## AuZn5 (space group P21/m), (100) surface, 7.7 Å film
MACE-MPA-0 (machine-learned potential) results
remark: doubtful
specific surface energy: 0.8 J/m^2

## Pt$_{2}$AuZn$_{6}$ (space group C2/m), (0 1 0) surface plane, d$_{slab}$ = 5.7 Å
PET-MAD-S 1.6 (machine-learned potential) results
specific surface energy: 1.3 J/m^2

## Ti$_{2}$NbGe$_{6}$ (space group C222), (0 0 1) surface plane, d$_{slab}$ = 20.2 Å
HSE06 results
remark: doubtful: it includes the strain energy of another functional's geometry
specific surface energy: 1.8 J/m^2

## TiVMo2N4 (space group P-6m2), (11-20) surface, 4.2 Å film
PBEsol results
specific surface energy: 3.0 J/m^2